Formula, Space group, System, Method, Result
Cd3Mn2ZnO6, Cm, -, PBE, energy of formation -1.18 eV/atom
1T-PtSe2, -, "sheet, 1 ML", PBE+D3(BJ), energy of formation -0.22 eV/atom
SbNbTe4, P2/m, -, PBEsol, lattice constant a 6.241 Å; lattice constant b 3.806 Å; lattice constant c 7.408 Å
K4ZnAs2, R-3m, "v_K^0 center (9-fold site), 28-atom supercell, referenced to the pure elements", PBE, defect formation energy 1.57 eV
SnPt2Se6, R-3, "Se_Sn^0 center, 36 atoms/cell", optB88-vdW, density of states within about 0.4 eV of the Fermi level 0.202 states/eV per atom
Si4GeC3, P-43m, -, SCAN, energy of mixing from SiGe and SiC in the F-43m structure 419.4 meV/atom
Si2CGe, Cm, -, PBE+D3(BJ), density of states within about 0.4 eV of the Fermi level 0.124 states/eV per atom
CdCl2, P-4m2, "sheet, 2L", PET-OMAD-S+D3(BJ) (machine-learned potential), cleavage energy 0.25 J/m2